Compound & Symmetry & Method & Result \\
\hline
CuMgAs & No. 59 & r²SCAN & calculated E_gap 0.00 eV \\
elpasolite (AlNaK2F6) & - & r²SCAN & calculated E_gap 8.20 eV \\
FeLiSe2 & No. 122 & r²SCAN+rVV10 & maximum on-site magnetic moment 3.48 μB; μ0M 0.00 T; min(E_non-FM) − EFM -455.8 meV per magnetic atom \\
CoKCl4 & No. 15 & r²SCAN+rVV10 & volume per atom 24.8 A^3/atom \\